Calculated properties

According to r²SCAN, GaBaSi in P-6m2 has an unscreened free-carrier plasma energy ħω_p of 3.48 eV, a lowest bare plasma energy over all polarisations of 2.25 eV, a lowest plasmon excitation energy of 11.34 eV, an onset of interband transitions of 0.69 eV, a percentage of solar radiation absorbed by an opaque slab of 59 % and a daylight transmittance of a 10 nm film of 30 %.